Calculated properties

a pair of neutral Cd and Sb atoms in vacuum (lowest state found, head-on (180° c.m. scattering), c.m. energies) was studied in scalar-relativistic MP2 (remark: not checked against measurements), where its closest-approach distance at 1 eV equals 2.353 angstrom, its closest-approach distance at 3 eV equals 2.059 angstrom, its closest-approach distance at 10 eV equals 1.776 angstrom, its closest-approach distance at 30 eV equals 1.515 angstrom, its closest-approach distance at 100 eV equals 1.236 angstrom and its closest-approach distance at 300 eV equals 0.988 angstrom.
Within scalar-relativistic MP2, an isolated pair of neutral Kr and Ta atoms (lowest electronic state found, head-on collision, by centre-of-mass energy) (remark: not checked against measurements) is found to have a closest-approach distance at 300 eV of 0.928 angstrom and a closest-approach distance at 1000 eV of 0.683 angstrom.
an isolated pair of neutral H and Ne atoms (lowest electronic state found, head-on collision, by centre-of-mass energy) was studied in scalar-relativistic Hartree-Fock (remark: not checked against measurements), where its closest-approach distance at 1 eV equals 1.491 angstrom, its closest-approach distance at 3 eV equals 1.103 angstrom, its closest-approach distance at 10 eV equals 0.671 angstrom, its closest-approach distance at 30 eV equals 0.472 angstrom, its closest-approach distance at 100 eV equals 0.3107 angstrom and its closest-approach distance at 300 eV equals 0.1885 angstrom.
a pair of neutral C and Cr atoms in vacuum (lowest state found, head-on (180° c.m. scattering), c.m. energies) was studied in scalar-relativistic r2SCAN (remark: not checked against measurements), where its closest-approach distance at 1 eV equals 1.237 angstrom, its closest-approach distance at 3 eV equals 1.179 angstrom, its closest-approach distance at 10 eV equals 1.056 angstrom, its closest-approach distance at 30 eV equals 0.896 angstrom, its closest-approach distance at 100 eV equals 0.702 angstrom and its closest-approach distance at 300 eV equals 0.522 angstrom.
Within scalar-relativistic CCSD(T), a pair of neutral Li and Te atoms in vacuum (lowest state found, head-on (180° c.m. scattering), c.m. energies) (remark: not checked against measurements) is found to have a closest-approach distance at 1 eV of 1.716 angstrom, a closest-approach distance at 3 eV of 1.581 angstrom, a closest-approach distance at 10 eV of 1.332 angstrom, a closest-approach distance at 30 eV of 1.045 angstrom, a closest-approach distance at 100 eV of 0.766 angstrom and a closest-approach distance at 300 eV of 0.542 angstrom.
a pair of neutral Na and Y atoms in vacuum (lowest state found, head-on (180° c.m. scattering), c.m. energies) was studied in scalar-relativistic ωB97M-V (remark: not checked against measurements), where its closest-approach distance at 1000 eV equals 0.4808 angstrom and its closest-approach distance at 3000 eV equals 0.3134 angstrom.
a pair of neutral Cr and Ir atoms in vacuum (lowest state found, head-on (180° c.m. scattering), c.m. energies) was studied in scalar-relativistic LDA (remark: not checked against measurements; lacks spin-orbit coupling, which matters here), where its closest-approach distance at 1 eV equals 1.544 angstrom, its closest-approach distance at 3 eV equals 1.502 angstrom, its closest-approach distance at 10 eV equals 1.403 angstrom, its closest-approach distance at 30 eV equals 1.257 angstrom and its closest-approach distance at 100 eV equals 1.051 angstrom.
Within scalar-relativistic r2SCAN, a pair of neutral Zn and Ag atoms in vacuum (lowest state found, head-on (180° c.m. scattering), c.m. energies) (remark: not checked against measurements) is found to have a closest-approach distance at 1000 eV of 0.619 angstrom and a closest-approach distance at 3000 eV of 0.4484 angstrom.
Within scalar-relativistic r2SCAN, a pair of neutral As and Ba atoms in vacuum (lowest state found, head-on (180° c.m. scattering), c.m. energies) (remark: not checked against measurements) is found to have a closest-approach distance at 1000 eV of 0.676 angstrom and a closest-approach distance at 3000 eV of 0.4758 angstrom.
an isolated pair of neutral Mg and Rb atoms (lowest electronic state found, head-on collision, by centre-of-mass energy) was studied in scalar-relativistic Hartree-Fock (remark: not checked against measurements), where its closest-approach distance at 1000 eV equals 0.4893 angstrom and its closest-approach distance at 3000 eV equals 0.3184 angstrom.
Within scalar-relativistic LDA, an isolated pair of neutral S and Y atoms (lowest electronic state found, head-on collision, by centre-of-mass energy) (remark: not checked against measurements) is found to have a closest-approach distance at 1000 eV of 0.530 angstrom and a closest-approach distance at 3000 eV of 0.3564 angstrom.
Within scalar-relativistic r2SCAN, an isolated pair of neutral B and K atoms (lowest electronic state found, head-on collision, by centre-of-mass energy) (remark: not checked against measurements) is found to have a closest-approach distance at 1 eV of 1.801 angstrom, a closest-approach distance at 3 eV of 1.579 angstrom, a closest-approach distance at 10 eV of 1.249 angstrom, a closest-approach distance at 30 eV of 0.988 angstrom, a closest-approach distance at 100 eV of 0.731 angstrom and a closest-approach distance at 300 eV of 0.4898 angstrom.
Within scalar-relativistic MP2, a pair of neutral N and Mg atoms in vacuum (lowest state found, head-on (180° c.m. scattering), c.m. energies) (remark: not checked against measurements) is found to have a closest-approach distance at 1 eV of 1.610 angstrom, a closest-approach distance at 3 eV of 1.457 angstrom, a closest-approach distance at 30 eV of 0.944 angstrom, a closest-approach distance at 100 eV of 0.659 angstrom, a closest-approach distance at 300 eV of 0.4643 angstrom and a closest-approach distance at 1000 eV of 0.2885 angstrom.
Within scalar-relativistic r2SCAN, a pair of neutral Zr and In atoms in vacuum (lowest state found, head-on (180° c.m. scattering), c.m. energies) (remark: not checked against measurements; r2SCAN's free Zr atom has a configuration that isn't the lowest in CCSD(T)) is found to have a closest-approach distance at 1 eV of 2.164 angstrom, a closest-approach distance at 3 eV of 2.037 angstrom, a closest-approach distance at 10 eV of 1.786 angstrom, a closest-approach distance at 30 eV of 1.511 angstrom and a closest-approach distance at 100 eV of 1.198 angstrom.
an isolated pair of neutral Ge and Ru atoms (lowest electronic state found, head-on collision, by centre-of-mass energy) was studied in scalar-relativistic r2SCAN (remark: not checked against measurements), where its closest-approach distance at 1 eV equals 1.716 angstrom, its closest-approach distance at 3 eV equals 1.657 angstrom, its closest-approach distance at 10 eV equals 1.525 angstrom, its closest-approach distance at 30 eV equals 1.336 angstrom, its closest-approach distance at 100 eV equals 1.091 angstrom and its closest-approach distance at 300 eV equals 0.853 angstrom.
a pair of neutral Li and Ti atoms in vacuum (lowest state found, head-on (180° c.m. scattering), c.m. energies) was studied in scalar-relativistic LDA (remark: not checked against measurements), where its closest-approach distance at 1 eV equals 1.627 angstrom, its closest-approach distance at 3 eV equals 1.383 angstrom, its closest-approach distance at 10 eV equals 1.111 angstrom, its closest-approach distance at 30 eV equals 0.883 angstrom, its closest-approach distance at 100 eV equals 0.622 angstrom and its closest-approach distance at 300 eV equals 0.4165 angstrom.